First-principles data

| compound | theory | surface energy [J/m²] |
|---|---|---|
| X2-Sc2SiO5(10-1) | DFT-r2SCAN | 1.01 |